| Compound | Space group | Case | Method | Surface energy [J/m^2] |
|---|---|---|---|---|
| Th4AgHg | I422 | (110) surface | r²SCAN+rVV10 | 1.49 |